DFT results

Task: estimate the r2SCAN+D3(BJ) result for the neutral Ba self-interstitial (Ba_i) in BaMg6Zn4 (P-6m2, no. 187) (supercell size: 33 atoms).
Answer: density of states N(E) averaged over approximately EF ± 0.4 eV 0.374 states/eV per atom

Q: What does HSEsol give for a neutral Y interstitial in YNi3Zn2 (Cmmm) (36-atom cell)?
A: The density of states N(E) averaged over approximately EF ± 0.4 eV is 0.444 states/eV per atom.